Calculated properties

Formula  Space group  Theory  E_form [eV per atom]
Ca₃SiS  #74  r2SCAN meta-GGA  -1.14